Calculated properties

According to harmonic transition-state theory on RPBE//rev-vdW-DF2, CH2CCH* + O* → CHCCH* + OH* on Ru(10-11) has a log10 of the forward rate coefficient in s⁻¹ per surface site at 200 °C, for unit coverages of the reactants of -1.2, a log10 of the forward rate coefficient in s⁻¹ per surface site at 300 °C, for unit coverages of the reactants of 1.3, a log10 of the forward rate coefficient in s⁻¹ per surface site at 400 °C, for unit coverages of the reactants of 3.1 and a lg(k_rev/s⁻¹) at 300 °C, site-normalised, unit coverages of 2.7.

According to harmonic transition-state theory on RPBE//rev-vdW-DF2, the reaction Mo((CH3)3CN)2* + O* → Mo(CH3C(CH2)(CH3)N)((CH3)3CN)* + OH* on Mo(111) has a log10 of the forward rate coefficient in s⁻¹ per surface site at 200 °C, for unit coverages of the reactants of 4.2, a log10 of the forward rate coefficient in s⁻¹ per surface site at 300 °C, for unit coverages of the reactants of 5.7, a log10 of the forward rate coefficient in s⁻¹ per surface site at 400 °C, for unit coverages of the reactants of 6.7 and a lg(k_rev/s⁻¹) at 300 °C, site-normalised, unit coverages of 7.9.